Calculated properties

compound & space group & system & theory & result \\
\hline
calcite-type BGaO3 & - & - & GW (G₀W₀@PBE) & computed smallest direct gap 6.039 eV \\
AgInS2 & P3m1 & - & RPBE & formation energy -0.4 eV per atom \\
MoReSe8W2 & No. 156 & P = 4 GPa & PBE+D3(BJ) & volume 18 Å³ per atom \\
rutile O2V & No. 136 & uniaxial [100] strain of +3% & LAK & net magnetic moment 0.3 μB per atom \\
CoRu & No. 156 & under biaxial strain of -2% in the (0001) plane & revPBE & density of states within about 0.2 eV of the Fermi level 1.068 states/eV per atom; spin polarisation near the Fermi level -0.78 %; largest spin moment on one atom 1.408 μB \\
CdSe3Zn2 & No. 156 & - & GLLB-SC & hole mass (harmonic mean over directions) 0.353 m_e \\
ordered TiGe0.25Si1.75 & No. 5 & - & PBE & shortest distance from Ge to its first shell of neighbours 2.587 Å; longest distance from Ge to its first shell of neighbours 2.815 Å \\
As2Ga2InN & No. 156 & - & r2SCAN & bulk modulus 77 GPa \\